DFT results

At the r2SCAN+SOC level, the (101) facet of Ba$_4$SnP in P4/mmm (4.6 Å slab) shows a calculated electronic band gap of 0.00 eV.
At the r2SCAN level, the (100) facet of SrSiAs$_2$O$_8$ in C2/m (11.8 Å slab) shows a surface energy σ of 2.08 J/m^2.
According to HISS+SOC, the (11$\bar{2}$0) facet of La$_2$ZnPtO$_6$ in R$\bar{3}$ (8.5 Å slab) has an ionization potential (IP) of 6.97 eV.
At the r2SCAN level, the (110) facet of Ti$_2$CoPd in P4/mmm (9.9 Å slab) (remark: doubtful) shows an average DOS within approximately ±0.2 eV of the Fermi level of 0.874 states/eV per atom, a spin polarization around the Fermi energy of -1.13 % and a maximum atom-resolved spin moment of 1.425 Bohr magnetons.